Computed values

BEEF-vdW gives Al1 Ba3 Sn2 Zn1 (No. 44) a mean density of states in a window of roughly ±0.2 eV centred on E_F of 0.608 states/eV per atom.
WC gives K2NiF4-type Ca2GeO4 (+1.5% biaxial strain parallel to (100), zero out-of-plane strain) a directional harmonic mean hole mass ⟨1/m_h*⟩⁻¹ of 1.265 m₀.